DFT results

| crystal | symmetry | functional | result |
|---|---|---|---|
| Mg1 Sn9 Y2 | P4/mmm | DFT-r2SCAN | unscreened plasma energy of free electrons 5.34 eV; lowest plasmon 13.66 eV; plasmonic quality −ε1/ε2 at 633 nm 1.2; sunlight absorbed by an opaque piece 20 %; daylight through a 10 nm film 15 %; width of hyperbolic range 0.00 eV |
| La15Mg4Al | P4/mmm | DFT-r2SCAN | unscreened plasma energy of free electrons 2.34 eV; least unscreened plasma energy over polarisations 2.15 eV; lowest plasmon 10.09 eV; plasmonic quality −ε1/ε2 at 633 nm 0.57; sunlight absorbed by an opaque piece 29 %; daylight through a 10 nm film 19 % |
| Ba1 Ir1 Rh1 Sb2 | I-4m2 | r2SCAN+rVV10 | unscreened plasma energy of free electrons 3.88 eV; least unscreened plasma energy over polarisations 3.70 eV; lowest plasmon 11.81 eV; sunlight absorbed by an opaque piece 50 %; daylight through a 10 nm film 36 %; width of hyperbolic range 0.00 eV |
| Rh3 Ta1 Zr2 | Immm | DFT-r2SCAN | unscreened plasma energy of free electrons 3.61 eV; least unscreened plasma energy over polarisations 2.23 eV; lowest plasmon 13.02 eV; sunlight absorbed by an opaque piece 46 %; daylight through a 10 nm film 20 %; width of hyperbolic range 0.00 eV |
| Au1 La1 Mg1 Pt1 | R3m | DFT-r2SCAN | unscreened plasma energy of free electrons 4.62 eV; least unscreened plasma energy over polarisations 3.51 eV; lowest plasmon 11.05 eV; plasmonic quality −ε1/ε2 at 633 nm 0.27; sunlight absorbed by an opaque piece 40 %; daylight through a 10 nm film 39 % |
| Ca1 Ga5 Rh2 | Immm | DFT-r2SCAN | unscreened plasma energy of free electrons 4.76 eV; least unscreened plasma energy over polarisations 4.19 eV; lowest plasmon 14.34 eV; plasmonic quality −ε1/ε2 at 633 nm 0.28; sunlight absorbed by an opaque piece 37 %; daylight through a 10 nm film 24 % |
| D019 Fe3Sn | P63/mmc | DFT-r2SCAN | unscreened plasma energy of free electrons 5.22 eV; least unscreened plasma energy over polarisations 5.02 eV; lowest plasmon 16.35 eV; sunlight absorbed by an opaque piece 40 %; daylight through a 10 nm film 24 %; width of hyperbolic range 0.00 eV |
| Au5 Cu4 Ta1 | P4/mmm | DFT-r2SCAN | unscreened plasma energy of free electrons 6.34 eV; least unscreened plasma energy over polarisations 5.15 eV; plasmonic quality −ε1/ε2 at 633 nm 0.94; sunlight absorbed by an opaque piece 25 %; daylight through a 10 nm film 34 %; width of hyperbolic range 0.00 eV |
| Bi1 Pt3 Sn2 | Cmcm | DFT-r2SCAN | unscreened plasma energy of free electrons 4.76 eV; least unscreened plasma energy over polarisations 4.30 eV; lowest plasmon 14.48 eV; plasmonic quality −ε1/ε2 at 633 nm 0.67; sunlight absorbed by an opaque piece 31 %; daylight through a 10 nm film 26 % |
| Ag2 Ba1 Mg1 | R-3m | DFT-r2SCAN | unscreened plasma energy of free electrons 4.94 eV; least unscreened plasma energy over polarisations 3.42 eV; lowest plasmon 7.67 eV; plasmonic quality −ε1/ε2 at 633 nm 1.4; sunlight absorbed by an opaque piece 32 %; daylight through a 10 nm film 55 % |
| Ba1 Ga4 Zn3 | P4/mmm | DFT-r2SCAN | unscreened plasma energy of free electrons 5.59 eV; least unscreened plasma energy over polarisations 3.23 eV; lowest plasmon 11.92 eV; plasmonic quality −ε1/ε2 at 633 nm 0.35; sunlight absorbed by an opaque piece 31 %; daylight through a 10 nm film 21 % |
| Al6 Cu1 La2 Zn1 | P4mm | DFT-r2SCAN | unscreened plasma energy of free electrons 3.34 eV; least unscreened plasma energy over polarisations 2.31 eV; lowest plasmon 13.53 eV; plasmonic quality −ε1/ε2 at 633 nm 0.02; sunlight absorbed by an opaque piece 39 %; daylight through a 10 nm film 17 % |
| BaPtZn2Ga | Imm2 | DFT-r2SCAN | unscreened plasma energy of free electrons 4.75 eV; least unscreened plasma energy over polarisations 3.38 eV; lowest plasmon 11.25 eV; plasmonic quality −ε1/ε2 at 633 nm 0.68; sunlight absorbed by an opaque piece 32 %; daylight through a 10 nm film 29 % |
| Ni6 Ti2 Zr1 | P-1 | DFT-r2SCAN | unscreened plasma energy of free electrons 3.84 eV; least unscreened plasma energy over polarisations 2.98 eV; lowest plasmon 13.67 eV; sunlight absorbed by an opaque piece 46 %; daylight through a 10 nm film 18 %; width of hyperbolic range 0.00 eV |
| LaIr3Sn2 | P6/mmm | DFT-r2SCAN | unscreened plasma energy of free electrons 4.74 eV; least unscreened plasma energy over polarisations 2.38 eV; lowest plasmon 13.85 eV; plasmonic quality −ε1/ε2 at 633 nm 0.22; sunlight absorbed by an opaque piece 40 %; daylight through a 10 nm film 33 % |
| YIn2 | P6/mmm | DFT-r2SCAN | unscreened plasma energy of free electrons 4.68 eV; least unscreened plasma energy over polarisations 4.24 eV; lowest plasmon 12.76 eV; sunlight absorbed by an opaque piece 40 %; daylight through a 10 nm film 18 %; width of hyperbolic range 0.00 eV |
| Mo4 Rh1 Zr9 | P63/mmc | DFT-r2SCAN | unscreened plasma energy of free electrons 2.19 eV; lowest plasmon 18.33 eV; plasmonic quality −ε1/ε2 at 633 nm 0.18; sunlight absorbed by an opaque piece 36 %; daylight through a 10 nm film 17 %; width of hyperbolic range 0.00 eV |
| Zr3Ru2Pd | P4/mmm | DFT-r2SCAN | unscreened plasma energy of free electrons 4.56 eV; least unscreened plasma energy over polarisations 4.42 eV; lowest plasmon 11.49 eV; plasmonic quality −ε1/ε2 at 633 nm 0.06; sunlight absorbed by an opaque piece 42 %; daylight through a 10 nm film 26 % |
| Ce2 Ge2 In1 | P4/mbm | DFT-r2SCAN | unscreened plasma energy of free electrons 2.05 eV; least unscreened plasma energy over polarisations 1.48 eV; lowest plasmon 14.01 eV; sunlight absorbed by an opaque piece 46 %; daylight through a 10 nm film 21 %; width of hyperbolic range 0.00 eV |
| RhPd5In6 | Cmmm | DFT-r2SCAN | unscreened plasma energy of free electrons 6.58 eV; least unscreened plasma energy over polarisations 6.30 eV; lowest plasmon 11.57 eV; plasmonic quality −ε1/ε2 at 633 nm 0.46; sunlight absorbed by an opaque piece 32 %; daylight through a 10 nm film 48 % |
| Ge1 Pt8 | I4/mmm | DFT-r2SCAN | unscreened plasma energy of free electrons 5.71 eV; least unscreened plasma energy over polarisations 5.56 eV; plasmonic quality −ε1/ε2 at 633 nm 0.41; sunlight absorbed by an opaque piece 29 %; daylight through a 10 nm film 17 %; width of hyperbolic range 0.00 eV |
| Au2 Ca2 La1 | P21/m | DFT-r2SCAN | unscreened plasma energy of free electrons 2.75 eV; least unscreened plasma energy over polarisations 2.29 eV; lowest plasmon 11.09 eV; plasmonic quality −ε1/ε2 at 633 nm 0.71; sunlight absorbed by an opaque piece 40 %; daylight through a 10 nm film 42 % |
| Au6 Ca3 Ge4 Mg1 | Imm2 | DFT-r2SCAN | unscreened plasma energy of free electrons 3.40 eV; least unscreened plasma energy over polarisations 2.69 eV; lowest plasmon 12.73 eV; sunlight absorbed by an opaque piece 45 %; daylight through a 10 nm film 22 %; width of hyperbolic range 0.00 eV |
| YRu3Si7 | R-3c | DFT-r2SCAN | unscreened plasma energy of free electrons 2.16 eV; lowest plasmon 19.81 eV; sunlight absorbed by an opaque piece 52 %; daylight through a 10 nm film 27 %; width of hyperbolic range 0.00 eV; mean interband ε2 from 800 to 2500 nm 30 |